First-principles data

formula, space group, theory, remark, magnetic moment [μB/atom]
MgTeO4, "P2/c, no. 13", DFT (r2SCAN), -, 0.00
Cu3Ga3SiTe8, "P-4, no. 81", hybrid DFT (HSE06), -, 0.00
B20 CoGe, P213, DFT (r2SCAN), the magnetic order is undecided, 0.00
Ba2P7Br, "P2_1/m, no. 11", r2SCAN+rVV10, -, 0.00
Li4Zn3Ga, "P-4m2, no. 115", DFT (r2SCAN), -, 0.00
KLiTe, "P4/nmm, no. 129", DFT (r2SCAN), -, 0.00
Tb5Te4, "I4/m, no. 87", r2SCAN+rVV10, 4f moments left out, 0.00
GdZn2, "Fd-3m, no. 227", DFT (r2SCAN), -, 0.00
ScCu4Sn, "F-43m, no. 216", DFT (r2SCAN), -, 0.00
CsCl-type LaZn, -, DFT (r2SCAN), -, 0.00
Cs2RbAg3P2, "R-3m, no. 166", r2SCAN+rVV10, -, 0.00
Ta2Cu, "I4/mcm, no. 140", DFT (r2SCAN), -, 0.00